| Formula | Symmetry | Case | Method | Remark | Result | measured |
|---|---|---|---|---|---|---|
| La3BiO7 | Cmcm | lutetium at the lanthanum position (7-fold site), 1/12 substitution | PBEsol | - | substitution energy -0.1 eV | - |
| LaRhPdSbAs | - | (100)-oriented slab, with a thickness of about 9 Å, orientation given in the ordered crystal's own axes | rMGGAC | - | density of states within about 0.2 eV of the Fermi level 0.548 states/eV per atom | - |
| Y2VAsO8 | I-4 | - | vdW-DF3-opt2 | - | shear modulus (Hill average) 66.49 GPa; Young's modulus (Hill average) 174.1 GPa; highest zone-centre vibration of the computed cell 807.6 cm⁻¹; Poisson's ratio (Hill average) 0.309; longitudinal speed of sound in a polycrystal 6.903 km/s; transverse speed of sound in a polycrystal 3.627 km/s | - |
| (100) Zr2Sn surface | Pnma | film thickness 11.8 Å | HISS | doubtful: it includes the strain energy of another functional's geometry | surface energy 1.8 J/m² | - |
| Ta4NbWP6 | Imm2 | - | HISS | - | density of states within about 0.4 eV of the Fermi level 0.179 states/eV per atom | - |
| Ba4SrCaO6 | C2/m | - | r²SCAN | - | mean distance from Sr to its 6 nearest neighbours 2.633 Å; mean distance from Ca to its 6 nearest neighbours 2.543 Å | - |
| Ti5TaIr2 | P-4m2 | nickel at the iridium position, 1/8 substitution | HSE12 | - | density of states within about 0.4 eV of the Fermi level 0.606 states/eV per atom | - |
| Ir3Rh | P63/mmc | (0001) surface, 6.6 Å film | HSEsol | - | density of states within about 0.2 eV of the Fermi level 0.965 states/eV per atom | - |
| (110) Ta3Mn surface | P4/mmm | film thickness 4.4 Å | PBEsol | - | density of states within about 0.2 eV of the Fermi level 1.468 states/eV per atom | - |
| LiH2SeI | Pmma | arsenic at the selenium position, 1/8 substitution | vdW-DF2 | - | net spin moment of the cell 0.999 μB; largest spin moment on one atom 0.367 μB | - |
| rock-salt AlN | - | - | r²SCAN | - | lattice constant a 4.038 Å | a = 4.04 Å (rocksalt) |
| (110) MnFe2Ge surface | Fm-3m | film thickness 6.0 Å | PBEsol+DMFT | - | largest lasting moment of a d shell in the paramagnet 3.158 μB; largest instantaneous moment of a d shell 3.403 μB | - |
| ZnAl2Se4 | P-42m | neutral Se interstitial, 56-atom cell, from the pure elements | PBEsol | - | formation energy 1.9 eV | - |
| Sc4ZrNi5 | P4/mmm | - | HSE06 | - | computed band gap 0.0 eV | - |
| ScAg2InO4 | P-3m1 | (11-20) surface, 8.1 Å film | TM | - | ionization energy 4.9 eV | - |
| Sr4P2ClBr | P2/m | silver at the strontium position (next to 1 Br, 2 Cl and 3 P), 1/16 substitution | r²SCAN | - | net spin moment of the cell 1 μB; largest spin moment on one atom 0.157 μB | - |
| (110) L10 TaIr surface | - | film thickness 6.0 Å | LDA | - | work function 4.5 eV | - |
| Rh2PdSi2 | P4/mbm | - | PBEsol | without LO-TO splitting | highest zone-center phonon 462 cm⁻¹ | - |
| PtSnNb2S8 | - | neutral antisite platinum on the niobium sublattice (site 2 of 2) in a sheet, 36-atom simulation cell | HSE06 | - | density of states within about 0.4 eV of the Fermi level 0.140 states/eV per atom | - |
| (100) Rh5Ge3 surface | Pbam | film thickness 13.5 Å | HSE06 | - | work function 4.6 eV | - |
| Tl2HfBr2I4 | C2/m | - | vdW-DF2 | - | electron effective mass 1.35 electron masses | - |
| K3V5O14 | P31m | nitrogen at the oxygen position (site 1 of 4), 1/28 substitution | LDA | - | net spin moment of the cell 1 μB; largest spin moment on one atom 0.860 μB | - |
| Y2NO | R-3m | carbon at the nitrogen position, 1/7 substitution | LDA | doubtful: it includes the strain energy of another functional's geometry | substitution energy 3.2 eV | - |
| (110) CoPt3 surface | Pmmm | film thickness 4.4 Å | LDA | - | magnetic moment 0.7 μB per atom | - |